Within r²SCAN, the (La_Hf–H_i) defect complex in monoclinic hafnium oxide in P21/c (charge 0, C1 symmetry, local vibrational mode: the highest of 2, mainly a stretch of O-H) (remark: the neighbours' giving way would lower it by roughly 2%) is found to have a 1D anharmonic fundamental frequency along this mode of 3307 cm⁻¹, an anharmonic wavenumber of the first overtone of 6408 cm⁻¹, an anharmonically corrected fundamental band position after H-to-D exchange of 2445 cm⁻¹, an anharmonicity-corrected H/D isotopic wavenumber ratio of 1.353 and a relative frequency shift due to anharmonicity Δν_anh/ν_harm of -5.6 %.
Within r²SCAN, the (H_i–H_i) defect complex in alpha-quartz germanium dioxide in P3121 (charge 0, C2 symmetry, local vibrational mode: the highest of 5, mainly a stretch of H-H) is found to have a 1D anharmonic fundamental frequency along this mode of 4224 cm⁻¹, an anharmonic wavenumber of the first overtone of 8231 cm⁻¹, an anharmonic fundamental frequency with both H atoms replaced by D of 3033 cm⁻¹, an anharmonicity-corrected H/D isotopic wavenumber ratio of 1.393 and a relative frequency shift due to anharmonicity Δν_anh/ν_harm of -4.8 %.